First-principles data

- Sn3Sc [Cmcm]: r²SCAN compression modulus 65 GPa